Calculated properties

Crystal & Symmetry & experimental value & Functional & ΔEf [eV atom⁻¹] \\
\hline
KNbMoN4 & I-4 & - & r2SCAN meta-GGA & -0.68 \\
tetragonal Mg5Pt5Zn6Al4 & I-4 & - & r2SCAN meta-GGA & -0.54 \\
Nb2CS MAX phase & P63/mmc & - & r2SCAN meta-GGA & -0.94 \\
cubic KBaP & F-43m & - & r2SCAN meta-GGA & -0.88 \\
cubic Cs2RbCoCl6 & Fm-3m & - & r2SCAN+rVV10 & -1.80 \\
cubic Yb7LuPd8 & Pm-3m & - & r2SCAN meta-GGA & -0.84 \\
rhombohedral MgHf2S3 & R3m & - & r2SCAN meta-GGA & -1.60 \\
rock-salt YbS & Fm-3m & formation enthalpy -97.9 kcal/mol (298 K) & HSE06 hybrid DFT & -2.28 \\
tetragonal Li2CoAs & P4/nmm & - & r2SCAN meta-GGA & -0.37 \\
monoclinic BaAsS3 & P21/c & - & r2SCAN+rVV10 & -1.18 \\
hexagonal ScBeB & P-6m2 & - & r2SCAN+rVV10 & -0.37 \\
trigonal TmPtOS2Cl & P-3m1 & - & vdW-DF-cx & -1.85 \\
trigonal Sr2ThS3 & P-3m1 & - & GGA-PBEsol & -2.04 \\
tetragonal zinc cyanamide (ZnCN2) & P42/mmc & - & HSE06 hybrid DFT & -0.04 \\
orthorhombic antiperovskite Ca3AsN & - & - & HSE06 hybrid DFT & -1.15 \\
hexagonal CaNi3Zn2 & P6/mmm & - & r2SCAN meta-GGA & -0.25 \\